Pt2CoNiAl4 [P4/mmm] by PET-OMat-S (machine-learned potential) => C44 96.14 GPa, ν (Hill average) 0.339, polycrystalline longitudinal sound velocity 5.170 km/s, polycrystalline transverse sound velocity 2.550 km/s, elastic Debye temperature θD 359.1 K
tetragonal In₅CuNi₄ [P4/m] by SevenNet-0 (machine-learned potential) => C44 29.55 GPa, ν (Hill average) 0.448, polycrystalline longitudinal sound velocity 3.914 km/s, polycrystalline transverse sound velocity 1.203 km/s, elastic Debye temperature θD 162.5 K
La2MnAlO6 [P4/mmm] by PET-OMat-S (machine-learned potential) => C44 102.1 GPa
AlMoC [P31m] by PET-MAD-S 1.6 (machine-learned potential) => C44 83.62 GPa